Simulation summary

aluminum–rhenium neutral-atom pair in isolation, lowest electronic state found, relative to the separate atoms by scalar-relativistic Hartree-Fock (remark: not checked against measurements) => interaction energy at a separation of 0.6 Å 772.6 eV, interaction energy at a separation of 0.7 Å 456.6 eV, interaction energy at a separation of 0.8 Å 286.1 eV
uncovered Mo(110) compared with a NH2/NH3 (3:1)-terminated AlN(0001) surface, one group per top Al atom, initial uptake of MoCl5 after the inhibitor butanal (100 Pa; a full layer wherever it stays), precursor at 10 Pa by transition-state theory on rev-vdW-DF2//r2SCAN+rVV10 (no better than guessing on published processes) (remark: this method missed its lab check on sticking probabilities; first steps on ideal surfaces, not a film's selectivity; this approach missed its lab check on selectivity; uptake on AlN is rough; uptake on Mo(110) is rough) => log10 of the relative uptake rate on Mo(110) versus AlN at 250 °C -1.9
initially unpassivated InP(110) with hydrogen adsorbed to an areal density of 2.7 atoms/nm², 1.47 nm² cell by r2SCAN+rVV10 (remark: this method missed its lab check on level shifts) => change in vacuum level on surface modification, aligned to the potential in the slab interior -0.08 eV
monoclinic HfO2 (No. 14), (F_O–N_i) defect complex, charge +1, spin 1/2, on the O site with 3 Hf at a mean 2.08 Å, about C1 symmetry, nucleus: F with 3 Hf at 2.15 to 2.26 Å and 1 O at 2.45 Å, part of the defect, 2.54 Å from the atom with the most spin by DFT-HSE06 (remark: this charge is never the stable one; in a test radical the isotropic part was over 25% off the all-electron value) => ¹⁹F isotropic hfc constant 0.98 MHz, ¹⁹F dipolar hyperfine coupling T (A∥ = A_iso + 2T) 6.35 MHz
the gas-phase dissociation ScCl2I⁺ → ScCl2⁺ + I by ωB97M-V//ωB97X-D3(BJ) (remark: not checked against measurements) => dissociation energy at 0 K 1.04 eV
CH3NC(CH3)NCH2 adsorbed on Al/Rh-terminated RhAl(110) by detailed balance with unit sticking on RPBE//rev-vdW-DF2 (remark: the same calculation in rev-vdW-DF2 missed its lab check on binding energies) => log10 k_des(200 °C) in s⁻¹ 7.9, log10 k_des(300 °C) in s⁻¹ 9.8, log10 k_des(400 °C) in s⁻¹ 11.1
molybdenum–mercury neutral-atom pair in isolation, lowest electronic state found, positive if the Hg end is positive by scalar-relativistic r2SCAN => μ(R = 1.5 Å) -0.85 D, μ(R = 1.6 Å) -1.97 D, μ(R = 1.8 Å) -0.01 D, μ(R = 2 Å) -0.08 D, μ(R = 2.2 Å) -0.14 D, μ(R = 2.4 Å) -0.17 D
ZrO2:Zn (Pca2₁, 3.12% cation-site substitution, 1.56% of O sites vacant for charge balance), (111) film at -2% biaxial strain, one quasi-random Zr31ZnO63 cell by r2SCAN+rVV10 => V per cation 33.19 Å^3, ⟨δ_polar⟩ of the anions from fluorite sites 0.288 Å, average in-plane stress (positive = tensile, negative = compressive) -7.4 GPa
VAl3 (No. 139), Al randomly substituted for V, D022 structure, 6.2 per 100 lattice sites, or 25% of the V sites, atoms at rest, averaged over directions by r2SCAN + Kubo-Greenwood on PBEsol geometries (remark: not checked against measurements; unreliable and perhaps mostly an artifact, as the method gives even the perfect crystal a sizable resistivity; the host has few or slow carriers, so it may be off severalfold) => ρ_res 243 μΩ·cm, ratio of residual resistivity ρ_0 to defect content 39 μΩ cm per % of sites
interstitial O in amorphous In-Ga-Zn oxide (In:Ga:Zn = 1:2:1), at a site where it rests at charge 0 as a peroxide ion, with O bonded to Ga at 1.93 Å, Zn at 2.11 Å, and O bonded to Ga at 1.93 Å, In at 2.23 Å by HISS (remark: a learned potential made the glass; not checked against measurements, and a related check on crystals missed; one site in one model) => transition level (0/2-) below E_c 1.54 eV, transition level (0/2-) above E_v 2.18 eV
4H-SiC, (P_Si–O_i) defect complex, 4H polytype, charge +1, C1 symmetry, local vibrational mode: the 3rd highest of 3 found about its light atoms, mostly of atoms other than the defect's O and P, in a phonon gap by DFT-r2SCAN (remark: the defect has a further local mode, which wasn't calculated) => kinetic energy fraction of the mode localized on a C neighbor at 1.40 Å from the defect O 0.33, kinetic energy fraction of the mode localized on a C neighbor at 1.81 Å from the defect P 0.23, kinetic energy fraction of the mode localized on a C neighbor at 1.82 Å from the defect P 0.14, kinetic energy fraction of the mode localized on a Si neighbor at 1.99 Å from the defect O 0.06, kinetic energy fraction of the mode localized on a C neighbor at 1.79 Å from the defect P 0.03
N-Si2Ga dangling bond near the polar GaN/Si3N4 interfaces, 1.3 Å into the amorphous Si3N4 from interface 1, the Ga face, (0001), of GaN against Si3N4, total charge 0, reaction: N• + H2 → N-H + H by DFT-r2SCAN (remark: one path at one site in one model; the start was held apart, and is no minimum; the H2 is bound to the site; the released atom ends up bonded, not free; not checked against measurements) => reaction energy (negative = exothermic) -0.43 eV
sandwich of non-crystalline HfO2 between TiN(001) slabs (oxygen content raised by 5.2 atoms per nm²), Hf atom (bonded to 6 O at 2.03 to 2.38 Å and 1 Cl at 2.64 Å; bonded to the added Cl; 3.5 Å into the amorphous HfO2 from the electrode's outer plane) at interstitial Cl (2.3 Å into the amorphous HfO2 from the electrode's outer plane) in a stack by LAK ΔSCF on r2SCAN geometries (remark: atoms' shifts narrowly missed their lab check; one small model of the interface; the stack has a lower, rebuilt form; includes a wider rearrangement of the stack; the oxide's binding energies are probably too high) => ΔBE (Hf 4f, Fermi-referenced solid minus vacuum-referenced HfF4 gas) -8.38 eV
TiSi2 (No. 70), V_Ti center, with a the shortest axis and c the longest by DFT-r2SCAN => ΔV_rel, 96-site supercell -3.3 Å^3
GaAs (F-43m) with Zn on 6.25% of the Ga sites (1.4×10²¹ cm⁻³), periodic array of neutral dopants, at the undoped r2SCAN lattice, no spin-orbit coupling by TASK on r2SCAN geometries (remark: the same calculation in HSE06 missed its lab check) => computed doping-induced band gap change between the host-like band edges 0.002 eV
amorphous mixed oxide of indium, gallium and zinc in the atomic proportions 2:1:1, O atom (bonded to 2 Ga and 2 Zn; 2.82 Å from the defect) at an O vacancy holding one H (charge +1; as H on metal; the missing O was bonded to 1 In and 2 Ga; nearest metals In at 1.9 Å, Ga at 2.4 Å, Ga at 2.7 Å, Zn at 3.2 Å and Zn at 3.3 Å) by LAK on r2SCAN geometries (remark: such values missed their lab check; a learned potential made the glass; the sign means little, as η is near 1) => ¹⁷O quadrupole coupling constant (C_Q) -2.96 MHz
gaseous ZrI4, name: zirconium tetraiodide by binary-encounter-Bethe (BEB) theory on Hartree-Fock orbitals with an ωB97M-V threshold (remark: not checked against measurements; Hartree-Fock's electronic state may differ from DFT's) => total ionization cross section at an incident electron energy of 70 eV 23.8 Å², total ionization cross section at an incident electron energy of 100 eV 21.8 Å², total ionization cross section at an incident electron energy of 200 eV 15.9 Å², total ionization cross section at an incident electron energy of 500 eV 8.74 Å², total ionization cross section at an incident electron energy of 1000 eV 5.16 Å²
Ti on the Sc site at the Σ11 (113)[1-10] symmetric tilt grain boundary in L1_2 Al3Sc, one solute atom per 1.11 nm² by RPBE (remark: not checked against measurements) => Rice-Wang strengthening energy per solute atom (positive = strengthening, negative = embrittling), solute in its most stable site on either fracture surface 0.04 eV
TiN(001)/a-HfO2/a-SiO2/TiN(001) with 1.7 nm⁻² of excess O, added O atom (bonded to 6 Ti at 2.14 to 2.23 Å; 4.2 Å into the electrode from the electrode's outer plane against the amorphous HfO2) at O on N's site (4.2 Å into the electrode from the electrode's outer plane against the amorphous HfO2) in a stack by r2SCAN ΔSCF (remark: atoms' shifts narrowly missed their lab check; one small model of the interface) => O 1s binding energy relative to the Fermi level, calibrated to one measured line 531.53 eV
Ti2N (No. 136), Mn_Ti center by RPBE on r2SCAN geometries (remark: not checked against measurements) => solution energy of Mn relative to bulk Mn and bulk Ti 1.63 eV
Ti_In near the a-Al2O3/bixbyite In2O3(001) interface, 3.7 Å into the bixbyite In2O3 from interface 1 by HISS (remark: one site in one model; shallow levels aren't counted) => charge state stable throughout the bixbyite In2O3 bandgap 1 e
ZnGaInO4 (No. 10), (Si_Ga–O_i) defect complex, Ga and Zn ordered in rows, charge -1, C1 symmetry, local vibrational mode: the 2nd highest of 4 by HSE06 at r2SCAN's lattice (remark: its lab check passed, but had no case like this) => harm. freq. 908 1/cm
clean Ru(0001), HfI4 adsorbed on a full inhibitor layer of bis(dimethylamino)dimethylsilane (bound by SiMe2(NMe2)2 → SiC6H17N2* + ½ H2; 1.9 per nm²), 1.57 nm² cell by r2SCAN+rVV10 (remark: not checked against measurements; it binds more strongly between the inhibitors) => molecular adsorption energy (negative if bound) -0.50 eV
clean Mo(110), inhibitor layer of acetone (bound by acetone → C3H5O* + ½ H2), 1.54 nm² cell by r2SCAN+rVV10 (remark: this method missed its lab check on layers' densities and losses) => differential reaction energy per molecule between coverages of 3.9 and 4.6 nm⁻² -0.57 eV, differential reaction energy per molecule between coverages of 4.6 and 5.2 nm⁻² 0.08 eV